Q: What does DFT (LDA) give for Au₃BiIn₂ (010) (#63) (3.8 Å film)?
A: The electronic DOS in a window of about ±0.2 eV centered on the Fermi energy is 0.447 states/eV per atom.

Q: What does SOGGA give for CuSnZr (#186)?
A: The electronic DOS in a window of about ±0.2 eV centered on the Fermi energy is 0.459 states/eV per atom.

Q: What does DFT-PBEsol give for the (100) surface of CaPtSiGe2 (I4mm) (13.1 Å film)?
A: The electronic DOS in a window of about ±0.2 eV centered on the Fermi energy is 0.358 states/eV per atom.

Q: What does r²SCAN+rVV10 give for Hf2NbVN4 (Cm)?
A: The electronic DOS in a window of about ±0.2 eV centered on the Fermi energy is 0.223 states/eV per atom.

Q: What does hybrid DFT (HSE06) give for Ag₂InTm (#225)?
A: The electronic DOS in a window of about ±0.2 eV centered on the Fermi energy is 2.094 states/eV per atom, the spin polarization near the Fermi level is -84.92 % and the maximum atom-resolved spin moment is 1.637 μ_B.

Q: What does r²SCAN+SOC give for the (11-20) surface of La2PtSe (R-3m) (12.4 Å film)?
A: The electronic DOS in a window of about ±0.2 eV centered on the Fermi energy is 0.572 states/eV per atom.

Task: estimate the BLYP result for LaRuSn (001) (#12) (9.9 Å film).
Answer: electronic DOS in a window of about ±0.2 eV centered on the Fermi energy 0.442 states/eV per atom

Task: estimate the DFT (LDA) result for CaCu₂GaGe (100) (#44) (12.0 Å film).
Answer: electronic DOS in a window of about ±0.2 eV centered on the Fermi energy 0.373 states/eV per atom

Task: estimate the rVV10 result for a 2D sheet of Te₄V (#125) (1 layer).
Answer: electronic DOS in a window of about ±0.2 eV centered on the Fermi energy 0.225 states/eV per atom and maximum atom-resolved spin moment 1.432 μ_B

Q: What does DFT-PBEsol give for CuSb₂U (101) (#129) (7.8 Å film)?
A: The electronic DOS in a window of about ±0.2 eV centered on the Fermi energy is 2.135 states/eV per atom, the spin polarization near the Fermi level is 79.05 % and the maximum atom-resolved spin moment is 2.216 μ_B.

Task: estimate the hybrid DFT (HSE06) result for Au₂Ca₃Sr₄ (#12).
Answer: electronic DOS in a window of about ±0.2 eV centered on the Fermi energy 0.760 states/eV per atom

Task: estimate the DFT-PBEsol result for CaIrNiP₂ (100) (#119) (7.9 Å film).
Answer: electronic DOS in a window of about ±0.2 eV centered on the Fermi energy 0.437 states/eV per atom